Simulation summary

Crystal & Theory & Interface separation energy [J/m^2] & Shortest interfacial contact distance [Å] & Contact potential Vc [eV] \\
\hline
Li(100) [Im-3m] deposited on Ta4N5(001) [I4/m] & r²SCAN+rVV10 & 2.11 & 1.94 & 0.301 \\
Al(110) [Fm-3m] deposited on ZrRu(110) [Pm-3m] & r²SCAN+rVV10 & 3.18 & 2.46 & -0.0722 \\